DFT results

ωB97M-V/SMD//B3LYP-D4 gives the aqueous cleavage of the Ge-O bond of GeH(GeH3)2-OH (a cluster model of germanium) by water (associative pathway in pure water, 3 extra explicit H2O) (remark: this method missed its lab check; the change with temperature is unreliable) a ΔG‡(80 °C, largest rise from reactants or any earlier minimum) of 110.4 kJ/mol, a log10 of the reaction rate per bond in 1/s from the Eyring equation for pure water at 80 °C of -3.5, a ΔG‡(160 °C, largest rise from reactants or any earlier minimum) of 123.5 kJ/mol and a log10 of the reaction rate per bond in 1/s from the Eyring equation for pure water at 160 °C of -1.9.